Calculated properties

According to B2GP-PLYP-D3(BJ)//ωB97X-D3(BJ), the gas-phase ion-pair formation e⁻ + ScCp2(SH) → ScCp2⁺ + SH⁻ + e⁻ (remark: not checked against measurements) has a 0 K thermochemical threshold energy of 6.87 eV. According to r²SCAN-D4//ωB97X-D3(BJ), the gas-phase dissociative electron attachment e⁻ + BMe2(acac) → BMe(acac)⁻ + CH3 (acac: acetylacetonato) (remark: not checked against measurements) has a 0 K thermochemical threshold energy of 2.21 eV. According to CCSD(T)//ωB97X-D3(BJ), the gas-phase dissociative electron attachment e⁻ + InCl2(NEtMe) → InCl2 + NEtMe⁻ (remark: not checked against measurements) has a 0 K thermochemical threshold energy of 1.87 eV. According to CCSD(T)//ωB97X-D3(BJ), the gas-phase dissociative electron attachment e⁻ + TaF4(NHMe) → TaF3(NHMe)⁻ + F (remark: not checked against measurements) has a 0 K thermochemical threshold energy of 4.71 eV. According to r²SCAN-D4//ωB97X-D3(BJ), the gas-phase dissociative electron attachment e⁻ + YCp2Br → YCpBr + Cp⁻ (remark: not checked against measurements) has a 0 K thermochemical threshold energy of 2.71 eV. At the B2GP-PLYP-D3(BJ)//ωB97X-D3(BJ) level, the gas-phase dissociative electron attachment e⁻ + Co(CO)2(NO)(py) → Co(CO)2(py)⁻ + NO (py: pyridine) (remark: not checked against measurements; a ground state's spin is unsure) shows a 0 K thermochemical threshold energy of 1.90 eV. According to ωB97M-V//ωB97X-D3(BJ), the gas-phase ion-pair formation e⁻ + SbH2(OtBu) → SbH(OtBu)⁺ + H⁻ + e⁻ (remark: not checked against measurements) has a 0 K thermochemical threshold energy of 9.35 eV. At the B2GP-PLYP-D3(BJ)//ωB97X-D3(BJ) level, the gas-phase dissociative electron attachment e⁻ + Ti(NMe2)3(OSiH3) → Ti(NMe2)3⁻ + SiH3O (remark: not checked against measurements; a ground state's spin is unsure) shows a 0 K thermochemical threshold energy of 5.72 eV.